DFT results

Ca3Zn (Cmcm), neutral native zinc interstitial (Zn_{i}), cell size N_atoms = 24
functional: AM05
density of states within about 0.4 eV of the Fermi level: 1.022 states/eV per atom

Ba2SrV2O8 (R-3m)
functional: MS0
hole mass (harmonic mean over directions): 2.640 m_e

TiMo3Se4Te4 (P3m1), neutral vacancy on the molybdenum sublattice (V_{Mo}) (site 2 of 3), cell size N_atoms = 36
functional: DFT-PBEsol
remark: doubtful
net spin moment of the cell: 0.000 μB

HfTa4C5 (I4/m), (110)-oriented surface, t_film = 10.0 Å
functional: DFT (LDA)
calculated band gap: 0.0 eV

Zr2Ti6Si7Ge (Cm), neutral vacancy on the silicon sublattice (V_{Si}) (site 1 of 5), 32-atom host supercell, chemical potentials taken from the elemental phases
functional: DFT-HSE06
remark: doubtful: it includes the strain energy of another functional's geometry
formation energy: 2.9 eV

Ti3Ru4Al, (100) surface slab, ~9 Å thick ({110} of the parent cubic lattice), outermost Al replaced by Ir
functional: DFT (LDA)
work function: 4.5 eV

In3AlSb4 (Amm2), neutral Sb vacancy (next to 2 Al and 2 In), 32-atom cell, from the pure elements
functional: MACE-MPA-0 (machine-learned potential)
formation energy: 2.4 eV

TiS2I2 (C2/m), neutral Ti-on-I antisite, 30-atom cell
functional: r²SCAN+D3(BJ)
remark: doubtful
net spin moment of the cell: 3 μB

RhNi4Cu4 (I4/mmm), (100)-oriented surface, t_film = 7.6 Å
functional: DFT-HSE06
remark: doubtful: the run may have ended in a false, metastable or unconverged electronic or spin state
work function: 4.2 eV

MgPd6Zn5 (Cmmm), (010)-oriented surface, t_film = 12.3 Å
functional: PET-OMAD-S (machine-learned potential)
surface energy: 1.5 J/m²

LaAsS (Pnma), neutral arsenic-on-sulfur antisite defect (As_{S}), 48-atom host supercell, chemical potentials taken from the elemental phases
functional: AM05
remark: doubtful: it includes the strain energy of another functional's geometry
formation energy: 2.8 eV

Zr5TiN6 (C2/m), neutral vacancy on the zirconium sublattice (V_{Zr}) (site 3 of 3), cell size N_atoms = 36
functional: DFT-r2SCAN
mean outward shift of the defect site's first shell of neighbours: 0.077 Å
largest shift of a host atom: 0.138 Å

Sr2Rh3Zn (R-3m), neutral vacancy on the rhodium sublattice (V_{Rh}), 24-atom host supercell, chemical potentials taken from the elemental phases
functional: DFT-PBEsol
formation energy: 1.1 eV

Ti5Ta3N4 (P4mm), titanium-site niobium (Nb_{Ti}) (site 1 of 5), 1-in-20 replacement
functional: DFT-HSE06
density of states within about 0.4 eV of the Fermi level: 0.433 states/eV per atom

Li2SiF6 (P321)
functional: DFT-r2SCAN
calculated band gap: 9.6 eV

Ti3Ni (Imm2), Co substituting for Ni, 1 in 9
functional: DFT-r2SCAN
lattice constant a: 2.872 Å
lattice constant b: 8.869 Å
lattice constant c: 4.826 Å
mean distance from the doped site to its 6 nearest neighbours: 2.448 Å
change in volume per atom: -0.038 %

Ga2AlAsSb2 (Cm)
functional: DFT-HSE06
calculated widest gap near the Fermi level: 1.009 eV
calculated gap between filled and empty levels: 1.009 eV

Ir3PtAl4 (Pmmm)
functional: DFT-r2SCAN
density: 13.33 g/cm³
mean distance to the nearest neighbour: 2.600 Å
mean distance from Ir to its 14 nearest neighbours: 2.789 Å

LiRuO3 (R3c)
functional: DFT-PBEsol
elastic constant C33: 260.4 GPa
elastic constant C44: 105.1 GPa
Poisson's ratio (Hill average): 0.269
longitudinal speed of sound in a polycrystal: 7.197 km/s
transverse speed of sound in a polycrystal: 4.045 km/s
elastic Debye temperature: 633.9 K

PdCuZnAl, (110) film, about 11 Å thick
functional: DFT-r2SCAN
work function: 4.8 eV

SrPt3Si2 (P63/mmc), (10-10)-oriented surface, t_film = 10.9 Å
functional: SCAN+rVV10
work function: 4.4 eV

La4Pt (I4/m), neutral native lanthanum interstitial (La_{i}), 25-atom supercell, Pt-rich conditions
functional: r²SCAN+SOC
remark: doubtful: it includes the strain energy of another functional's geometry
formation energy: 0.8 eV

Li3PS2O2 (Fmm2)
functional: DFT (LDA)
remark: doubtful: it relaxed to a cell whose proportions differ from the given one's by over 8%
formation energy: -1.8 eV per atom

Ti2TaNbC4 (P4mm)
functional: DFT-HSE06
density of states within about 0.2 eV of the Fermi level: 0.201 states/eV per atom

Ti2CoNi2Si10 (R-3m), neutral vacancy on the nickel sublattice (V_{Ni}), 45-atom host supercell, chemical potentials taken from the elemental phases
functional: GAM
remark: doubtful: it includes the strain energy of another functional's geometry
formation energy: 3.3 eV

Heusler ScPd2Al (Fm-3m), (110) surface, 8.9 Å film
functional: DFT-r2SCAN
mean distance to the nearest neighbour: 2.660 Å
distance between the film's outermost nuclei: 6.874 Å
shortest distance between two atoms: 2.609 Å

LiBaAs (P-6m2), Sr substituting for Ba, 1 in 8
functional: DFT-r2SCAN
lattice constant a: 4.512 Å
lattice constant c: 4.566 Å
mean distance from the doped site to its 12 nearest neighbours: 3.432 Å
change in volume per atom: -1.334 %

corundum-type V2O3, oxygen-site chlorine (Cl_{O}), 1-in-24 replacement
functional: DFT-HSE06
remark: doubtful: it includes the strain energy of another functional's geometry
substitution energy: 4.7 eV

Ti4P3 (I-43d), neutral N interstitial, 28-atom cell, P-rich
functional: DFT (LDA)
remark: doubtful: it includes the strain energy of another functional's geometry
formation energy: 0.2 eV

IrCo2Al4 (R-3m), (0001)-oriented surface, t_film = 12.9 Å
functional: r²SCAN+rVV10
density of states within about 0.2 eV of the Fermi level: 0.587 states/eV per atom

Cs3RbAu2P2 (Pm)
functional: DFT-HSE06
volume: 35 Å³ per atom

Cd6SSe5 (P31m)
functional: DFT-PBEsol
calculated band gap: 0.6 eV